We ran ωB97M-V/SMD//B3LYP-D4 on Si nitride Si-N bond cleavage by HF + H3O⁺ (SiF3-NHSi(OH)3 cluster, water as solvent) (associative reaction path, 1 M etchant as a preformed complex, 3 added explicit waters) (remark: this method missed its lab check; ωB97M-V's Si-N barriers are far below those from measured etch rates) and found that its gas-phase ΔE_el part of the activation Gibbs energy at 25 °C is -3.8 kJ mol⁻¹, its continuum solvation contribution to ΔG‡ at 25 °C is 59.8 kJ mol⁻¹, its zero-point correction to the Gibbs free energy barrier at 25 °C is -14.2 kJ mol⁻¹, its ΔH‡_thermal (25 °C, excl. ZPE) is 0.2 kJ mol⁻¹ and its ΔG‡ − ΔH‡ at 25 °C (entropic term, −TΔS‡) is -3.3 kJ mol⁻¹.
We ran ωB97M-V/SMD//B3LYP-D4 on Si–H bond cleavage in SiF3-H by OH⁻ in aqueous solution (3 additional explicit water molecules, 1 M etchant, associative mechanism) (remark: this method missed its lab check) and found that its gas-phase ΔE_el part of the activation Gibbs energy at 25 °C is 175.8 kJ mol⁻¹, its continuum solvation contribution to ΔG‡ at 25 °C is -78.5 kJ mol⁻¹, its zero-point correction to the Gibbs free energy barrier at 25 °C is -8.5 kJ mol⁻¹, its ΔH‡_thermal (25 °C, excl. ZPE) is -6.5 kJ mol⁻¹ and its ΔG‡ − ΔH‡ at 25 °C (entropic term, −TΔS‡) is 15.6 kJ mol⁻¹.
When the aqueous cleavage of the As-O bond of As(OH)2-OAs(OH)2 (a cluster model of the native oxide of a III-V compound of As) by HF (3 further explicit waters, etchant at 1 mol/L, direct path with no adduct) is calculated with ωB97M-V/SMD//B3LYP-D4 (remark: this method missed its lab check), the gas-phase ΔE_el part of the activation Gibbs energy at 25 °C is 38.4 kJ mol⁻¹, the continuum solvation contribution to ΔG‡ at 25 °C is -9.9 kJ mol⁻¹, the zero-point correction to the Gibbs free energy barrier at 25 °C is -2.5 kJ mol⁻¹, the ΔH‡_thermal (25 °C, excl. ZPE) is 1.0 kJ mol⁻¹ and the ΔG‡ − ΔH‡ at 25 °C (entropic term, −TΔS‡) is 48.3 kJ mol⁻¹.
When the aqueous cleavage of the Si-O bond of Si(C3H7)(OH)2-OSiH3 (a cluster model of a low-k film or a silane's monolayer) by acid hydrolysis with H3O⁺ (3 additional explicit water molecules, 1 M etchant, associative mechanism) is calculated with ωB97M-V/SMD//B3LYP-D4 (remark: this method missed its lab check; probably too high, as the hydronium must stay beside the bond), the gas-phase ΔE_el part of the activation Gibbs energy at 25 °C is -22.6 kJ mol⁻¹, the continuum solvation contribution to ΔG‡ at 25 °C is 47.2 kJ mol⁻¹, the zero-point correction to the Gibbs free energy barrier at 25 °C is 5.9 kJ mol⁻¹, the ΔH‡_thermal (25 °C, excl. ZPE) is -4.8 kJ mol⁻¹ and the ΔG‡ − ΔH‡ at 25 °C (entropic term, −TΔS‡) is 63.6 kJ mol⁻¹.
When the aqueous cleavage of the Ti-N bond of Ti(NH2)3-NHTi(NH2)3 (a cluster model of a nitrogen-rich nitride of Ti) by OH⁻ (3 additional explicit water molecules, 1 M etchant, hydrolysis) is calculated with ωB97M-V/SMD//B3LYP-D4 (remark: this method missed its lab check; the metal has fewer neighbors than in many solids, so may react far more easily than its film; the metal may hold too few waters; ωB97M-V's barriers on metals are below measured ones; forms with a further bridge, which can be much lower, were left out), the gas-phase ΔE_el part of the activation Gibbs energy at 25 °C is 24.7 kJ mol⁻¹, the continuum solvation contribution to ΔG‡ at 25 °C is 2.5 kJ mol⁻¹, the zero-point correction to the Gibbs free energy barrier at 25 °C is -0.1 kJ mol⁻¹, the ΔH‡_thermal (25 °C, excl. ZPE) is -3.8 kJ mol⁻¹ and the ΔG‡ − ΔH‡ at 25 °C (entropic term, −TΔS‡) is 7.9 kJ mol⁻¹.
We ran ωB97M-V/SMD//B3LYP-D4 on the aqueous cleavage of the Si-N bond of Si(OH)3-NHSiH3 (a cluster model of silicon nitride) by two HF (3 further explicit waters, etchant at 1 mol/L, its parts already together, associative path) (remark: this method missed its lab check; ωB97M-V's Si-N barriers are far below those from measured etch rates) and found that its gas-phase ΔE_el part of the activation Gibbs energy at 25 °C is -30.3 kJ mol⁻¹, its continuum solvation contribution to ΔG‡ at 25 °C is -7.3 kJ mol⁻¹, its zero-point correction to the Gibbs free energy barrier at 25 °C is 13.9 kJ mol⁻¹, its ΔH‡_thermal (25 °C, excl. ZPE) is -2.3 kJ mol⁻¹ and its ΔG‡ − ΔH‡ at 25 °C (entropic term, −TΔS‡) is 58.3 kJ mol⁻¹.
When the aqueous cleavage of the Si-O bond of Si(OH)3-OSi(OH)F2 (a cluster model of SiO2) by HF (3 further explicit waters, etchant at 1 mol/L, associative path) is calculated with ωB97M-V/SMD//B3LYP-D4 (remark: this method missed its lab check), the gas-phase ΔE_el part of the activation Gibbs energy at 25 °C is 10.9 kJ mol⁻¹, the continuum solvation contribution to ΔG‡ at 25 °C is -41.0 kJ mol⁻¹, the zero-point correction to the Gibbs free energy barrier at 25 °C is 11.0 kJ mol⁻¹, the ΔH‡_thermal (25 °C, excl. ZPE) is -4.0 kJ mol⁻¹ and the ΔG‡ − ΔH‡ at 25 °C (entropic term, −TΔS‡) is 60.1 kJ mol⁻¹.
We ran ωB97M-V/SMD//B3LYP-D4 on OH⁻-mediated Si–Si scission of SiH2(OH)-Si(SiH3)2GeH3 (a cluster representing SiGe) in aqueous medium (3 additional explicit water molecules, 1 M etchant, associative mechanism) (remark: this method missed its lab check) and found that its gas-phase ΔE_el part of the activation Gibbs energy at 25 °C is 35.0 kJ mol⁻¹, its continuum solvation contribution to ΔG‡ at 25 °C is 13.6 kJ mol⁻¹, its zero-point correction to the Gibbs free energy barrier at 25 °C is -0.2 kJ mol⁻¹, its ΔH‡_thermal (25 °C, excl. ZPE) is -4.8 kJ mol⁻¹ and its ΔG‡ − ΔH‡ at 25 °C (entropic term, −TΔS‡) is 11.7 kJ mol⁻¹.
We ran ωB97M-V/SMD//B3LYP-D4 on Ge-H bond oxidation by H2O2 in water (SiGe cluster model Ge(SiH3)F2-H) (1 M etchant, +3 explicit H2O, multi-step oxidation) (remark: this method missed its lab check; probably too high, as this functional overestimates saddles with a long O-O bond; ωB97M-V's barriers for Ge and SiGe are far above those from measured etch rates) and found that its gas-phase ΔE_el part of the activation Gibbs energy at 25 °C is 27.6 kJ mol⁻¹, its continuum solvation contribution to ΔG‡ at 25 °C is 50.3 kJ mol⁻¹, its zero-point correction to the Gibbs free energy barrier at 25 °C is -0.1 kJ mol⁻¹, its ΔH‡_thermal (25 °C, excl. ZPE) is -0.5 kJ mol⁻¹ and its ΔG‡ − ΔH‡ at 25 °C (entropic term, −TΔS‡) is 54.1 kJ mol⁻¹.
When the oxidation by aqueous Br2 of the Si–Si bond in silicon modeled as a Si(SiH3)2(OH)–SiH3 cluster (3 additional explicit water molecules, 1 M etchant, single-step oxidation) is calculated with ωB97M-V/SMD//B3LYP-D4 (remark: this method missed its lab check), the gas-phase ΔE_el part of the activation Gibbs energy at 25 °C is -31.3 kJ mol⁻¹, the continuum solvation contribution to ΔG‡ at 25 °C is 41.5 kJ mol⁻¹, the zero-point correction to the Gibbs free energy barrier at 25 °C is 9.0 kJ mol⁻¹, the ΔH‡_thermal (25 °C, excl. ZPE) is -2.4 kJ mol⁻¹ and the ΔG‡ − ΔH‡ at 25 °C (entropic term, −TΔS‡) is 63.2 kJ mol⁻¹.
We ran ωB97M-V/SMD//B3LYP-D4 on the aqueous oxidation of the Ge-Sn bond of GeH2(OH)-SnH3 (a cluster model of GeSn) by HO2⁻ (3 further explicit waters, etchant at 1 mol/L, one-step oxidation) (remark: this method missed its lab check) and found that its gas-phase ΔE_el part of the activation Gibbs energy at 25 °C is -80.7 kJ mol⁻¹, its continuum solvation contribution to ΔG‡ at 25 °C is 97.2 kJ mol⁻¹, its zero-point correction to the Gibbs free energy barrier at 25 °C is 2.4 kJ mol⁻¹, its ΔH‡_thermal (25 °C, excl. ZPE) is 1.6 kJ mol⁻¹ and its ΔG‡ − ΔH‡ at 25 °C (entropic term, −TΔS‡) is 47.7 kJ mol⁻¹.
We ran ωB97M-V/SMD//B3LYP-D4 on aqueous Si–N cleavage of the Si(NH2)3-NH2 cluster model of SiN_x with water as the reactant and H2SO4 as the promoter (associative reaction path, 1 M etchant as a preformed complex, 3 added explicit waters) (remark: this method missed its lab check; ωB97M-V's Si-N barriers are far below those from measured etch rates) and found that its gas-phase ΔE_el part of the activation Gibbs energy at 25 °C is 19.1 kJ mol⁻¹, its continuum solvation contribution to ΔG‡ at 25 °C is 45.9 kJ mol⁻¹, its zero-point correction to the Gibbs free energy barrier at 25 °C is -15.1 kJ mol⁻¹, its ΔH‡_thermal (25 °C, excl. ZPE) is 1.9 kJ mol⁻¹ and its ΔG‡ − ΔH‡ at 25 °C (entropic term, −TΔS‡) is -4.5 kJ mol⁻¹.
We ran ωB97M-V/SMD//B3LYP-D4 on the aqueous cleavage of the Ge-H bond of Ge(SiH3)2(OH)-H (a cluster model of SiGe) by OH⁻ (3 further explicit waters, etchant at 1 mol/L, associative path) (remark: this method missed its lab check; rough, as its top isn't a saddle; ωB97M-V's barriers for Ge and SiGe are far above those from measured etch rates) and found that its gas-phase ΔE_el part of the activation Gibbs energy at 25 °C is -5.6 kJ mol⁻¹, its continuum solvation contribution to ΔG‡ at 25 °C is 39.2 kJ mol⁻¹, its zero-point correction to the Gibbs free energy barrier at 25 °C is 5.2 kJ mol⁻¹, its ΔH‡_thermal (25 °C, excl. ZPE) is -3.4 kJ mol⁻¹ and its ΔG‡ − ΔH‡ at 25 °C (entropic term, −TΔS‡) is 61.7 kJ mol⁻¹.
When Si-O bond cleavage in Si(OH)3-OH by HF2⁻ in aqueous solution (3 additional explicit water molecules, 1 M etchant, associative mechanism) is calculated with ωB97M-V/SMD//B3LYP-D4 (remark: this method missed its lab check), the gas-phase ΔE_el part of the activation Gibbs energy at 25 °C is -82.2 kJ mol⁻¹, the continuum solvation contribution to ΔG‡ at 25 °C is 65.7 kJ mol⁻¹, the zero-point correction to the Gibbs free energy barrier at 25 °C is 10.6 kJ mol⁻¹, the ΔH‡_thermal (25 °C, excl. ZPE) is -3.0 kJ mol⁻¹ and the ΔG‡ − ΔH‡ at 25 °C (entropic term, −TΔS‡) is 58.0 kJ mol⁻¹.
When the aqueous oxidation of the Si-Si bond of Si(OH)-Si across the dimer of a nine-atom cage cut from Si(100) and capped with H (a cluster model of silicon) by peracetic acid (1 M etchant, +3 explicit H2O, multi-step oxidation) is calculated with ωB97M-V/SMD//B3LYP-D4 (remark: this method missed its lab check), the gas-phase ΔE_el part of the activation Gibbs energy at 25 °C is 10.2 kJ mol⁻¹, the continuum solvation contribution to ΔG‡ at 25 °C is 3.4 kJ mol⁻¹, the zero-point correction to the Gibbs free energy barrier at 25 °C is 3.8 kJ mol⁻¹, the ΔH‡_thermal (25 °C, excl. ZPE) is -2.1 kJ mol⁻¹ and the ΔG‡ − ΔH‡ at 25 °C (entropic term, −TΔS‡) is 62.3 kJ mol⁻¹.
We ran ωB97M-V/SMD//B3LYP-D4 on the aqueous cleavage of the Si-O bond of Si(CH3)3-OSi(OH)3 (a cluster model of a silylated oxide or low-k film) by H2SO4 (microsolvated by 3 additional H2O, c(preassociated etchant) = 1 mol/L, direct path without an adduct) (remark: this method missed its lab check) and found that its gas-phase ΔE_el part of the activation Gibbs energy at 25 °C is -41.2 kJ mol⁻¹, its continuum solvation contribution to ΔG‡ at 25 °C is 68.4 kJ mol⁻¹, its zero-point correction to the Gibbs free energy barrier at 25 °C is 10.5 kJ mol⁻¹, its ΔH‡_thermal (25 °C, excl. ZPE) is 0.7 kJ mol⁻¹ and its ΔG‡ − ΔH‡ at 25 °C (entropic term, −TΔS‡) is 56.7 kJ mol⁻¹.
When the aqueous cleavage of the Si-O bond of Si(OH)2-O in the ring Si(OH)2O(Si(OH)2O) (a cluster model of strained SiO2) by HF with H3O⁺ (associative reaction path, 1 M etchant as a preformed complex, 3 added explicit waters) is calculated with ωB97M-V/SMD//B3LYP-D4 (remark: this method missed its lab check), the gas-phase ΔE_el part of the activation Gibbs energy at 25 °C is -110.6 kJ mol⁻¹, the continuum solvation contribution to ΔG‡ at 25 °C is 73.0 kJ mol⁻¹, the zero-point correction to the Gibbs free energy barrier at 25 °C is 12.9 kJ mol⁻¹, the ΔH‡_thermal (25 °C, excl. ZPE) is -1.2 kJ mol⁻¹ and the ΔG‡ − ΔH‡ at 25 °C (entropic term, −TΔS‡) is 56.3 kJ mol⁻¹.
We ran ωB97M-V/SMD//B3LYP-D4 on the breaking of the In-O bond in a cluster model of In2O3, In(OH)F(H2O)-OIn(OH)2(H2O), by HF with H3O⁺ participation in the aqueous phase (extra explicit H2O: 3, etchant: 1 mol/L, preassociated, pathway: metal binds incoming ligand first) (remark: this method missed its lab check; the metal has fewer neighbors than in many solids, so may react far more easily than its film; the metal may hold too few waters; ωB97M-V's barriers on metals are below measured ones; forms with a further bridge, which can be much lower, were left out) and found that its gas-phase ΔE_el part of the activation Gibbs energy at 25 °C is 30.7 kJ mol⁻¹, its continuum solvation contribution to ΔG‡ at 25 °C is 18.4 kJ mol⁻¹, its zero-point correction to the Gibbs free energy barrier at 25 °C is -3.1 kJ mol⁻¹, its ΔH‡_thermal (25 °C, excl. ZPE) is -3.0 kJ mol⁻¹ and its ΔG‡ − ΔH‡ at 25 °C (entropic term, −TΔS‡) is 5.4 kJ mol⁻¹.
When Si-Si bond cleavage in SiH2(OH)-SiH2SiH3 (a cluster model of silicon) by HF in aqueous solution (3 additional explicit water molecules, 1 M etchant, associative mechanism) is calculated with ωB97M-V/SMD//B3LYP-D4 (remark: this method missed its lab check), the gas-phase ΔE_el part of the activation Gibbs energy at 25 °C is 77.9 kJ mol⁻¹, the continuum solvation contribution to ΔG‡ at 25 °C is -53.9 kJ mol⁻¹, the zero-point correction to the Gibbs free energy barrier at 25 °C is 3.4 kJ mol⁻¹, the ΔH‡_thermal (25 °C, excl. ZPE) is -0.1 kJ mol⁻¹ and the ΔG‡ − ΔH‡ at 25 °C (entropic term, −TΔS‡) is 47.6 kJ mol⁻¹.
We ran ωB97M-V/SMD//B3LYP-D4 on In–N bond cleavage in In(OH)F(H2O)-NHIn(OH)2(H2O) (a cluster model of InN) by HF2⁻ in aqueous solution (plus 3 explicit H2O, etchant conc. 1 M, route beginning with attachment of the incoming group to the metal) (remark: this method missed its lab check; the metal has fewer neighbors than in many solids, so may react far more easily than its film; the metal may hold too few waters; ωB97M-V's barriers on metals are below measured ones; forms with a further bridge, which can be much lower, were left out) and found that its gas-phase ΔE_el part of the activation Gibbs energy at 25 °C is 82.4 kJ mol⁻¹, its continuum solvation contribution to ΔG‡ at 25 °C is -8.7 kJ mol⁻¹, its zero-point correction to the Gibbs free energy barrier at 25 °C is -3.1 kJ mol⁻¹, its ΔH‡_thermal (25 °C, excl. ZPE) is -1.0 kJ mol⁻¹ and its ΔG‡ − ΔH‡ at 25 °C (entropic term, −TΔS‡) is 1.7 kJ mol⁻¹.
We ran ωB97M-V/SMD//B3LYP-D4 on the aqueous cleavage of the Si-O bond of SiF2-O in the ring SiF2O(SiH2O)2 (a cluster model of strained SiO2) by acid hydrolysis with H3O⁺ (3 additional explicit water molecules, 1 M etchant, associative mechanism) (remark: this method missed its lab check; probably too high, as the hydronium must stay beside the bond) and found that its gas-phase ΔE_el part of the activation Gibbs energy at 25 °C is -6.8 kJ mol⁻¹, its continuum solvation contribution to ΔG‡ at 25 °C is 36.3 kJ mol⁻¹, its zero-point correction to the Gibbs free energy barrier at 25 °C is -4.0 kJ mol⁻¹, its ΔH‡_thermal (25 °C, excl. ZPE) is -0.8 kJ mol⁻¹ and its ΔG‡ − ΔH‡ at 25 °C (entropic term, −TΔS‡) is 53.8 kJ mol⁻¹.
When the aqueous cleavage of the Si-O bond of Si(CH2Cl)(OH)2-OSiH3 (a cluster model of a low-k film or a silane's monolayer) by OH⁻ (3 additional explicit water molecules, 1 M etchant, associative mechanism) is calculated with ωB97M-V/SMD//B3LYP-D4 (remark: this method missed its lab check), the gas-phase ΔE_el part of the activation Gibbs energy at 25 °C is 61.1 kJ mol⁻¹, the continuum solvation contribution to ΔG‡ at 25 °C is -7.1 kJ mol⁻¹, the zero-point correction to the Gibbs free energy barrier at 25 °C is -2.9 kJ mol⁻¹, the ΔH‡_thermal (25 °C, excl. ZPE) is -2.2 kJ mol⁻¹ and the ΔG‡ − ΔH‡ at 25 °C (entropic term, −TΔS‡) is 5.1 kJ mol⁻¹.
When Ge–Ge bond scission in the Ge model cluster GeH2(OH)–GeH3 by F⁻(aq) (3 additional explicit water molecules, 1 M etchant, associative mechanism) is calculated with ωB97M-V/SMD//B3LYP-D4 (remark: this method missed its lab check; ωB97M-V's barriers for Ge and SiGe are far above those from measured etch rates), the gas-phase ΔE_el part of the activation Gibbs energy at 25 °C is -10.6 kJ mol⁻¹, the continuum solvation contribution to ΔG‡ at 25 °C is 85.0 kJ mol⁻¹, the zero-point correction to the Gibbs free energy barrier at 25 °C is -3.1 kJ mol⁻¹, the ΔH‡_thermal (25 °C, excl. ZPE) is -3.2 kJ mol⁻¹ and the ΔG‡ − ΔH‡ at 25 °C (entropic term, −TΔS‡) is 58.6 kJ mol⁻¹.
When the aqueous cleavage of the Si-Si bond of Si(AsH2)(SiH3)(OH)-SiH3 (a cluster model of silicon with arsenic) by water (microsolvated by 3 additional waters, in pure water, direct adduct-free channel) is calculated with ωB97M-V/SMD//B3LYP-D4 (remark: this method missed its lab check), the gas-phase ΔE_el part of the activation Gibbs energy at 25 °C is 124.7 kJ mol⁻¹, the continuum solvation contribution to ΔG‡ at 25 °C is -66.0 kJ mol⁻¹, the zero-point correction to the Gibbs free energy barrier at 25 °C is 3.3 kJ mol⁻¹, the ΔH‡_thermal (25 °C, excl. ZPE) is -2.3 kJ mol⁻¹ and the ΔG‡ − ΔH‡ at 25 °C (entropic term, −TΔS‡) is 49.3 kJ mol⁻¹.